First-principles data

WTa (space group Fd-3m, No. 227) | r2SCAN | highest phonon frequency: 198 cm-1 | mean phonon frequency: 150 cm-1 | Debye temperature of the mean phonon frequency: 287 K | widest phonon gap: 0 cm-1 | zero point energy: 27.8 meV/atom | isochoric specific heat at 298 K: 0.131 J/(g K)
rhombohedral CsGeCl3 (space group R3m) | r²SCAN+rVV10 | highest phonon frequency: 304 cm-1 | highest longitudinal phonon frequency at gamma: 293 cm-1 | mean phonon frequency: 113 cm-1 | Debye temperature of the mean phonon frequency: 217 K | widest phonon gap: 24 cm-1 | zero point energy: 21.0 meV/atom
SmNaS2 (space group R-3m, No. 166) | r2SCAN | highest phonon frequency: 308 cm-1 | highest longitudinal phonon frequency at gamma: 308 cm-1 | mean phonon frequency: 173 cm-1 | Debye temperature of the mean phonon frequency: 332 K | widest phonon gap: 0 cm-1 | zero point energy: 32.2 meV/atom
lithium antimonate (LiSbO3) (space group Pnna, No. 52) | r2SCAN | highest phonon frequency: 792 cm-1 | highest longitudinal phonon frequency at gamma: 792 cm-1 | mean phonon frequency: 399 cm-1 | Debye temperature of the mean phonon frequency: 764 K | widest phonon gap: 0 cm-1 | zero point energy: 74.1 meV/atom
V2CoMg2O8 (space group Cmce, No. 64) | r²SCAN+U | highest phonon frequency: 954 cm-1 | highest longitudinal phonon frequency at gamma: 948 cm-1 | mean phonon frequency: 407 cm-1 | Debye temperature of the mean phonon frequency: 782 K | widest phonon gap: 154 cm-1 | zero point energy: 75.8 meV/atom
MnCuNaSe2 (space group P3m1, No. 156) | r2SCAN | highest phonon frequency: 263 cm-1 | mean phonon frequency: 135 cm-1 | Debye temperature of the mean phonon frequency: 258 K | widest phonon gap: 10 cm-1 | zero point energy: 25.0 meV/atom | isochoric specific heat at 298 K: 0.400 J/(g K)
PtRb2C2 (space group P-3m1, No. 164) | r2SCAN | highest phonon frequency: 1842 cm-1 | mean phonon frequency: 306 cm-1 | Debye temperature of the mean phonon frequency: 588 K | widest phonon gap: 1145 cm-1 | zero point energy: 57.0 meV/atom | isochoric specific heat at 298 K: 0.266 J/(g K)
OsTb6I10 (space group P-1, No. 2) | r²SCAN+rVV10 (remark: may be too low, without LO-TO splitting) | highest phonon frequency: 189 cm-1
K2CuC2O6 (space group Fdd2, No. 43) | r2SCAN | highest phonon frequency: 1598 cm-1 | highest longitudinal phonon frequency at gamma: 1598 cm-1 | mean phonon frequency: 493 cm-1 | Debye temperature of the mean phonon frequency: 947 K | widest phonon gap: 227 cm-1 | zero point energy: 91.8 meV/atom
VMnMg6O8 (space group P4/mmm, No. 123) | r²SCAN+U | highest phonon frequency: 697 cm-1 | highest longitudinal phonon frequency at gamma: 687 cm-1 | mean phonon frequency: 372 cm-1 | Debye temperature of the mean phonon frequency: 713 K | widest phonon gap: 0 cm-1 | zero point energy: 69.1 meV/atom
P2TeSe6 (space group R3, No. 146) | r²SCAN+rVV10 | highest phonon frequency: 470 cm-1 | mean phonon frequency: 176 cm-1 | Debye temperature of the mean phonon frequency: 338 K | widest phonon gap: 122 cm-1 | zero point energy: 32.8 meV/atom | isochoric specific heat at 298 K: 0.310 J/(g K)
RhErSi (space group Pnma, No. 62) | r2SCAN | highest phonon frequency: 355 cm-1 | mean phonon frequency: 181 cm-1 | Debye temperature of the mean phonon frequency: 346 K | widest phonon gap: 88 cm-1 | zero point energy: 33.6 meV/atom | isochoric specific heat at 298 K: 0.232 J/(g K)
double perovskite RuTbSr2O6 | r2SCAN | highest phonon frequency: 758 cm-1 | mean phonon frequency: 302 cm-1 | Debye temperature of the mean phonon frequency: 579 K | widest phonon gap: 107 cm-1 | zero point energy: 56.1 meV/atom | isochoric specific heat at 298 K: 0.383 J/(g K)
thallium(I) arsenate (Tl3AsO4) (space group P6_3, No. 173) | r2SCAN | highest phonon frequency: 811 cm-1 | highest longitudinal phonon frequency at gamma: 811 cm-1 | mean phonon frequency: 260 cm-1 | Debye temperature of the mean phonon frequency: 499 K | widest phonon gap: 288 cm-1 | zero point energy: 48.4 meV/atom
TlSb3F18 (space group P-3, No. 147) | r²SCAN+rVV10 | highest phonon frequency: 720 cm-1 | highest longitudinal phonon frequency at gamma: 720 cm-1 | mean phonon frequency: 301 cm-1 | Debye temperature of the mean phonon frequency: 578 K | widest phonon gap: 64 cm-1 | zero point energy: 56.0 meV/atom
RbI2 (space group I4/mmm) | r²SCAN+rVV10 | highest phonon frequency: 160 cm-1 | mean phonon frequency: 62 cm-1 | Debye temperature of the mean phonon frequency: 119 K | widest phonon gap: 43 cm-1 | zero point energy: 11.6 meV/atom | isochoric specific heat at 298 K: 0.218 J/(g K)
B8O (space group Cm, No. 8) | r2SCAN | highest phonon frequency: 1176 cm-1 | mean phonon frequency: 740 cm-1 | Debye temperature of the mean phonon frequency: 1420 K | widest phonon gap: 73 cm-1 | zero point energy: 137.6 meV/atom | isochoric specific heat at 298 K: 0.904 J/(g K)
olivine-type ZnTm2S4 | r2SCAN | highest phonon frequency: 375 cm-1 | mean phonon frequency: 190 cm-1 | Debye temperature of the mean phonon frequency: 364 K | widest phonon gap: 14 cm-1 | zero point energy: 35.3 meV/atom | isochoric specific heat at 298 K: 0.302 J/(g K)
AgBa2F8 (space group Immm, No. 71) | r2SCAN | highest phonon frequency: 603 cm-1 | highest longitudinal phonon frequency at gamma: 597 cm-1 | mean phonon frequency: 218 cm-1 | Debye temperature of the mean phonon frequency: 418 K | widest phonon gap: 99 cm-1 | zero point energy: 40.5 meV/atom
sodium aluminum tungstate (NaAlW2O8) (space group C2/c, No. 15) | r2SCAN | highest phonon frequency: 1035 cm-1 | highest longitudinal phonon frequency at gamma: 1035 cm-1 | mean phonon frequency: 400 cm-1 | Debye temperature of the mean phonon frequency: 767 K | widest phonon gap: 227 cm-1 | zero point energy: 74.4 meV/atom
PtNa2C2 (space group P-3m1, No. 164) | r2SCAN | highest phonon frequency: 1862 cm-1 | mean phonon frequency: 345 cm-1 | Debye temperature of the mean phonon frequency: 662 K | widest phonon gap: 1144 cm-1 | zero point energy: 64.2 meV/atom | isochoric specific heat at 298 K: 0.382 J/(g K)
Er2(C2O4)(HPO3)2·4H2O (space group P-1, No. 2) | r2SCAN | highest phonon frequency: 3701 cm-1 | highest longitudinal phonon frequency at gamma: 3701 cm-1 | mean phonon frequency: 876 cm-1 | Debye temperature of the mean phonon frequency: 1680 K | widest phonon gap: 822 cm-1 | zero point energy: 162.9 meV/atom
MgGa2Se4 (space group R-3m) | r²SCAN+rVV10 | highest phonon frequency: 338 cm-1 | highest longitudinal phonon frequency at gamma: 338 cm-1 | mean phonon frequency: 168 cm-1 | Debye temperature of the mean phonon frequency: 323 K | widest phonon gap: 12 cm-1 | zero point energy: 31.3 meV/atom
Au2BaGeS4 (space group C222_1, No. 20) | r2SCAN | highest phonon frequency: 381 cm-1 | highest longitudinal phonon frequency at gamma: 381 cm-1 | mean phonon frequency: 179 cm-1 | Debye temperature of the mean phonon frequency: 344 K | widest phonon gap: 72 cm-1 | zero point energy: 33.3 meV/atom